Computed values

rev-vdW-DF2 gives the band of the bend of OH bonded to Si (the lower in wavenumber of 2 such; 2 modes per cell) at the reacting site before the step O-Ru(C5H5)* + HCOOH → O-Ru(O2CH)* + CpH (earlier: RuCp2 binds at O-H and loses Cp as CpH) on (101) surface of α-cristobalite SiO₂ with 4.9 Q³ silanols/nm² (1.6 nm² surface cell) (remark: not checked against measurements) an IIR per cell (E ⊥ surface) of 53 km/mol.